{"compound": "c-indium oxide", "system": "magnesium–silicon defect pair (Mg_In–Si_In), charge 0, on the In site with 6 O at 2.13 to 2.23 Å, atom: O with 1 Si at 1.66 Å and 2 In at 2.36 Å, 1.7 Å from the defect", "method": "r2SCAN ΔSCF", "remark": "such values missed their lab check", "change in oxygen 1s binding energy from its perfect-crystal value [eV]": 0.23, "initial-state O 1s binding-energy shift with respect to the pristine crystal [eV]": -0.27, "screening contribution to the O 1s binding-energy shift with respect to the pristine crystal [eV]": 0.50}
{"compound": "amorphous In-Ga-Zn oxide (In:Ga:Zn = 1:4:1)", "system": "O atom (bonded to 3 Ga; 3.38 Å from the defect) at an O vacancy (charge 0; the missing O was bonded to 1 In and 2 Ga; nearest metals Ga at 1.6 Å, Ga at 1.7 Å, In at 2.0 Å, Ga at 3.0 Å and Ga at 3.3 Å)", "method": "LAK on r2SCAN geometries", "remark": "such values missed their lab check; a learned potential made the glass", "oxygen-17 quadrupolar coupling C_Q [MHz]": 5.88}
{"compound": "cubic rhodium aluminide (RhAl)", "space_group": "Pm-3m", "system": "native rhodium interstitial", "method": "r2SCAN + defect scattering theory", "remark": "not checked against measurements; a host atom left its site as it relaxed", "Δρ0/c in the dilute limit [μΩ cm per at.%]": 46.3}
{"compound": "free-standing Al2O3(001) (θ parent phase, C2/m, thickness of 6 cation layers)", "system": "indexed on a 11.8 × 2.9 × 5.6 Å cell, 2×1 cell, with 1 × (O replaced by 2 F) on each face per 34 Å² cell", "method": "one-shot HSE06 on r2SCAN+rVV10 orbitals and geometries", "remark": "this method missed its lab check; the k-mesh can miss a band edge", "ionisation energy I from bulk Ev (mean of top and bottom faces) [eV]": 9.43}
{"compound": "monoclinic HfO2(001)/amorphous SiO2 stack", "system": "O atom (bonded to 2 Si at 1.69 to 1.70 Å and 1 Hf at 2.33 Å; 0.6 Å into the amorphous SiO2 from the interface) in a stack", "method": "r2SCAN ΔSCF on HSE06 geometries", "remark": "atoms' shifts narrowly missed their lab check; one small model of the interface; includes this model's interface dipole", "O 1s XPS chemical shift from the mean line in the interior of the monoclinic HfO2 layer [eV]": 2.14}
{"compound": "cubic rhodium (Rh)", "space_group": "Fm-3m", "system": "migration of a substitutional Mn impurity atom into a neighboring V_Rh, jump vector (0, 0.5, 0.5) in fractional coordinates, jump length 2.69 Å", "method": "PBEsol + a wind-force scattering model", "remark": "the same calculation in r2SCAN missed its lab check; its sign is often wrong in transition metals", "electron-wind coefficient K = Z*_wind ρ for current along the jump (negative for a push along the electron flow) [micro-ohm cm]": 25}
{"compound": "diamond-cubic Ge", "space_group": "Fd-3m", "system": "P on Ge's site next to P on Ge's site, in its lowest form at each charge", "method": "HSE06", "remark": "the pair may not be bound", "relaxation volume in charge state +2 with the Fermi level at the valence band maximum [Å³]": -5.5, "relaxation volume in charge state +2 with the Fermi level at the conduction band minimum [Å³]": 10.7, "gradient of formation energy against tensile biaxial strain, (001) plane, charge +2, p-type limit (EF at VBM) [meV/%]": 32, "rate of change of the formation energy with uniaxial-stress tensile strain along [110], q = +2, Fermi energy at the valence band edge, lowest value over orientations [meV/%]": 15, "maximum strain derivative of the defect formation energy over orientations, uniaxial tension along [110], charge state +2, Fermi level at the VBM [meV/%]": 17}
{"compound": "gas-phase reaction MoOF4 + B(OH)(OSiH3)2 → MoO(OB(OSiH3)2)F3 + HF", "system": "second reactant: a molecular model of boron's hydroxyl; surface modeled: silica", "method": "PW6B95-D3(BJ)//ωB97X-D3(BJ)", "remark": "not checked against measurements", "singlet TS enthalpy relative to isolated reactants (T = 298 K) [kJ/mol]": 29.8}